Simulation summary

Calculations on orthorhombic AlCa (space group No. 63) with r2SCAN meta-GGA yield a R at λ = 450 nm of 54 %, a R at λ = 550 nm of 57 %, a R at λ = 633 nm of 60 % and a R at λ = 650 nm of 61 %. With r2SCAN meta-GGA, we obtain for rhombohedral CuNi3Co (space group No. 160) a magnetization of 0.84 T and a spin polarization at the Fermi level of -67 %. Calculations on triclinic C13H11Br2NO3S2 (space group No. 2) with r2SCAN+rVV10 shifted to the HSE06 gap yield a n(589 nm) at 37° from the a axis of 1.63, a 589 nm refractive index for polarization 27° off the c-axis of 2.08 and a 589 nm refractive index along an indicatrix axis inclined at 48° to b of 2.93. With r2SCAN+U+rVV10, we obtain for monoclinic FeC6O4Cl2·3H2O (space group No. 15) an O 2p PDOS per atom integrated over occupied states of 4.8, a band center ε_2p − E_VBM of occupied O states of -5.35 eV, a Cl 3p PDOS per atom integrated over occupied states of 5.0 and a band center ε_3p − E_VBM of occupied Cl states of -4.18 eV.